First-principles data

vdW-DF3-opt1 predicts that CdGeAs2 [P-4m2] has a density of states within about 0.4 eV of the Fermi energy of 0.252 states/eV per atom.

DFT (LDA) gives a neutral Al-on-Sb antisite (site 2 of 3) in Ga6AlAs4Sb3 [Cm] (42-atom simulation cell, with respect to the elemental phases) (remark: doubtful: it includes the strain energy of another functional's geometry) an E_f of 1.33 eV.

r2SCAN+rVV10 predicts that O-site C (next to 2 Mg and 2 Ti) in pseudobrookite MgTi2O5 (substitution level 1/30) has a net spin magnetic moment per cell of 2 Bohr magnetons and a maximum local spin moment of 1.120 Bohr magnetons.

WC predicts that Pb2SnSe3(010) [Cmmm] (film 9.1 angstroms in thickness) has an electron affinity of 3.87 eV.

DFT-r2SCAN gives Ti-site Si in HfTi2N [Cmmm] (substitution level 1/18) a density of states within about 0.4 eV of the Fermi energy of 0.534 states/eV per atom.

DFT-HSE06 gives Se-site Sb in LiH2SeI [Pmma] (substitution level 1/8) (remark: doubtful) a computed width of the largest electronic gap close to E_F of 1.853 eV.

DFT-r2SCAN predicts that a neutral Ti-site vacancy in Ti2Cu3Al [P63/mmc] (36 atoms per supercell) has a density of states within about 0.4 eV of the Fermi energy of 0.642 states/eV per atom, a near-E_F spin polarization of 10.86 %, a net spin magnetic moment per cell of 14.94 Bohr magnetons and a maximum local spin moment of 1.169 Bohr magnetons.

MEAM (force field) predicts that NiAl2(100) [Immm] (film 7.8 angstroms in thickness) has a surface energy γ of 1.58 J m-2.

SOGGA11 predicts that a neutral Y-site vacancy in Y3NiGa3Si2 [P31m] (27-atom simulation cell, with respect to the elemental phases) (remark: doubtful: it includes the strain energy of another functional's geometry) has an E_f of 2.64 eV.

HSE06+D3(BJ) predicts that Se-site Cl (site 1 of 2) in 3R-NbSe2 (substitution level 1/32) (remark: doubtful: the cells may differ in a second way, such as a distortion that only some of them made, so their differences needn't come from the stated change) has a density of states within about 0.4 eV of the Fermi energy of 0.430 states/eV per atom.

DFT-r2SCAN predicts that Sr3Al2Sn2(100) [Immm] (film 11.1 angstroms in thickness) has a ⟨d_NN⟩ of 3.001 angstrom, a film thickness measured between the outermost atomic centers of 9.262 angstrom and a shortest interatomic contact of 2.509 angstrom.

DFT-r2SCAN gives a neutral Cu-on-Zn antisite in Ti6CuZn [P4/mmm] (32 atoms per supercell) an average outward movement of the atoms coordinating the defect site of -0.010 angstrom and a maximum host-atom displacement of 0.017 angstrom.

DFT-PBEsol gives MgHfPtPd(110) [F-43m] (film 11.4 angstroms in thickness) (remark: doubtful) a density of states within about 0.2 eV of the Fermi energy of 0.595 states/eV per atom.

HSE12s gives a neutral Ga-on-Cu antisite in YCu4Ga8 [C2/m] (26-atom cell) a density of states within about 0.4 eV of the Fermi energy of 0.243 states/eV per atom.

DFT-PBEsol gives the (001) surface of NbV2Ga2 [C2/m] (14.5 Å film) a workfunction of 3.60 eV.

DFT-HSE06 gives MgZn2O3(11-20) [P-3m1] (film 7.5 angstroms in thickness) a surface energy γ of 1.87 J m-2.

PET-OMAD-S+D3(BJ) (machine-learned potential) gives a neutral In-site vacancy (site 3 of 6) in In6GaP5As2 [Cm] (42-atom simulation cell, with respect to the elemental phases) an E_f of 2.55 eV.

DFT-PBEsol predicts that Fr4RbBr5 [Immm] has a conduction-band effective mass of 0.33 m0.

DFT-r2SCAN predicts that Au3Cu4 [Fmmm] has an a of 4.299 angstrom, a length of lattice vector b of 4.301 angstrom, a c of 21.41 angstrom, a ρ_calc of 14.18 g/cm^3, a ⟨d_NN⟩ of 2.559 angstrom and an average distance d_avg from Au to the 13 nearest atoms of 2.833 angstrom.

r2SCAN+D3(BJ) predicts that F substituting for Cl in Zr2Br3Cl3 [P-62m] (1 in 9) has an a of 6.653 angstrom, a c of 6.105 angstrom, an average of the 2 shortest interatomic distances from the doping site of 2.143 angstrom and a relative variation of the volume per atom of 0.206 %.

HISS predicts that Mn3Ir(111) [Pm-3m] (film 8.2 angstroms in thickness) (remark: doubtful: the run may have ended in a false, metastable or unconverged electronic or spin state) has a net magnetic moment μ of 1.46 μB/atom.

DFT-r2SCAN gives O-site N (site 2 of 2) in TaV2MoO6 [P1] (substitution level 1/18) (remark: doubtful) a substitution energy of 2.56 eV.

DFT-r2SCAN gives Hf2WSi2 [P4/mbm] a volume of 16.5 Å³ per atom.

DFT-r2SCAN predicts that a neutral Ti-on-Mg antisite (site 2 of 3) in Mg3TiRh4 [P4/mmm] (32 atoms per supercell) has an average outward movement of the atoms coordinating the defect site of -0.046 angstrom and a maximum host-atom displacement of 0.053 angstrom.